First-principles data

crystal & space group & system & theory & calculated widest gap in the density of states around E$_F$ [eV] & calculated ε(lowest unoccupied) − ε(highest occupied) [eV] \\
\hline
AgCu$_2$PS$_4$ & Pmn2$_1$ & substitutional Se on the S site (site 1 of 3), 1 out of 16 & mBEEF & 1.611 & 1.611 \\
AlGa$_2$P$_3$ & P-4m2 & - & r2SCAN+D3(BJ)-ATM & 1.853 & 1.853 \\